Crystal  Space group  System  Functional  Remark  Result
AlTi  #123  L10 structure, in uniaxial strain normal to (110), lateral lattice held  r2SCAN  past the first instability in r2SCAN  in-plane normal stress σ_[001] at σ_max (+ for tension) 16.7 GPa; in-plane normal stress perpendicular to [001] at maximum stress (tension positive) 11.5 GPa; d_min(Ti–Ti) at peak stress (neighbor pairs of the unstrained lattice) 2.81 Å; length of the longest original Ti–Ti bond at the stress maximum 3.65 Å; d_min(Al–Al) at peak stress (neighbor pairs of the unstrained lattice) 2.81 Å; length of the longest original Al–Al bond at the stress maximum 3.65 Å
InAs  F-43m  in uniaxial strain normal to (110), lateral lattice held  r2SCAN  -  in-plane normal stress σ_[001] at σ_max (+ for tension) 4.83 GPa; in-plane normal stress perpendicular to [001] at maximum stress (tension positive) 2.20 GPa; min. In-As distance at max. stress (neighbors defined at zero strain) 2.69 Å; maximum In–As bond length at peak stress (bonds as defined in the unstrained crystal) 3.05 Å